DFT results

formula  symmetry  case  theory  remark  result  expt.
GeSiCSn  C2, No. 5  -  HSE06  -  computed E_gap 0.97 eV  -
ordered Hf0.5Zr0.5Ir2Zn  P4/mmm, No. 123  neutral Hf antisite on the Zr site, 32-site supercell, all Δμ = 0 relative to the elemental phases  BEEF-vdW  doubtful: it includes the strain energy of another functional's geometry  energy of formation -0.31 eV  -
Sc8Ge3BiTe4  R-3m, No. 166  neutral Sc-site vacancy (next to 1 Bi, 2 Ge and 3 Te), 32-site supercell, all Δμ = 0 relative to the elemental phases  LDA  doubtful: it includes the strain energy of another functional's geometry  energy of formation 3.40 eV  -
Pd2Ge3(001)  Pnma, No. 62  film thickness 12.6 Å  r2SCAN  -  surface energy σ 1.13 J/m2  -
NpO2  Fm-3m  (110) surface, 7.5 Å film  HISS  doubtful: it includes the strain energy of another functional's geometry  surface energy σ 1.42 J/m2  -
In2Al3GaAs4Sb2  P1  -  r2SCAN  -  computed E_gap 1.04 eV  -
KMnCl3  P4/mbm  -  HSE06  not the ground state  max. atomic spin moment ms 4.503 μ_B  KMnCl3 (β, Pnma): ordered moment 3.78 μB (for Mn, spiral magnetic structure)
NbCr2Se6  -  neutral Se-site vacancy (next to 1 Cr and 2 Nb) in a sheet, 27 atoms per supercell  PBEsol  -  density of states within about 0.4 eV of the Fermi energy 0.481 states/eV per atom; spin polarization near the Fermi level 14.93 %; M_tot per cell 10.78 μ_B; max. atomic spin moment ms 2.482 μ_B  -
Zr2PdH2  -  thin (100)-oriented layer, approx. thickness 8 Å, Br instead of the outermost H  r2SCAN  -  density of states within about 0.2 eV of the Fermi energy 0.666 states/eV per atom  -
KTcCl3  Cc, No. 9  substitutional Se impurity at the Cl site (site 1 of 6), substitution level 1/24  r2SCAN+rVV10  -  M_tot per cell 1 μ_B; max. atomic spin moment ms 0.427 μ_B  -
Cu4Si  I4/m, No. 87  -  PBEsol  -  volume 11.5 Å³ per atom  -
La3Cu4Al4  I-42m  Co substituting for Cu, 1 in 12  r2SCAN+rVV10  doubtful: it includes the strain energy of another functional's geometry  energy of substitution 0.61 eV  -
CsMg3CdAs3  Pmm2, No. 25  neutral Cd-site vacancy, 32 atoms per supercell  MS-B86bl  -  computed widest DOS gap near the Fermi level EF 1.403 eV; computed gap between the highest occupied and lowest unoccupied levels 0.000 eV  -
Ta2TiO6(001)  P4_2/mnm, No. 136  film thickness 8.9 Å  r2SCAN+rVV10  -  ionisation energy 4.39 eV  -
ordered Mg0.5Hg0.5O  C2/c, No. 15  -  PBEsol  -  lowest zone-center optical phonon frequency (negative if imaginary) 44.52 cm-1  -
SrAg2GeS4  Pmn21  (110) surface, 10.6 Å film  HSEsol  -  CBM depth below vacuum 3.13 eV  -